DFT results

We ran PBEsol on InAlZr4 (space group Pmma, orthorhombic) and found that its density of states within about 0.4 eV of the Fermi level is 0.982 states/eV per atom and its energy relative to the P-6m2 order is -1.528 meV/atom.
When GeSi10C5 (space group P3m1, trigonal) (4 GPa) is calculated with GFN1-xTB (tight binding), the density of states within about 0.4 eV of the Fermi level is 0.263 states/eV per atom.
When Ga4Li4Se7Te (space group P3m1, trigonal) is calculated with LDA, the density of states within about 0.4 eV of the Fermi level is 0.362 states/eV per atom.
We ran HSE06 on FeTiN (space group P4/nmm, tetragonal) (up-up-down-down spin configuration) and found that its density of states within about 0.4 eV of the Fermi level is 0.321 states/eV per atom, its spin polarisation near the Fermi level is 1.79 % and its largest spin moment on one atom is 2.740 μB.